{"formula": "Au6MnZn", "sg": "C2/m, no. 12", "xc": "MACE-MPA-0 (machine-learned potential)", "bulk modulus [GPa]": 124}
{"formula": "β-manganese(IV) oxide", "sg": "P4_2/mnm, no. 136", "xc": "SCAN", "net magnetic moment [μB/atom]": 0.00}
{"formula": "BiIn2Te", "sg": "R-3m, no. 166", "xc": "rMS-RPBEl", "theoretical band gap [eV]": 0.00}
{"formula": "Al4NPSb2", "sg": "I-42m, no. 121", "xc": "r²SCAN", "volume [Å³/atom]": 20.9}